GGA-PBEsol run on MnPdPt3Zn3 [Pmmm] finished: mixing enthalpy with respect to Pmmm MnPd4Zn3 and Pmmm MnPt4Zn3 = -13.46 meV/atom, Poisson's ratio (Voigt–Reuss–Hill average) = 0.328, polycrystalline longitudinal sound velocity = 4.555 km/s, transverse sound velocity vt of the polycrystalline aggregate = 2.303 km/s, Debye temperature ΘD from the average sound velocity = 318.9 K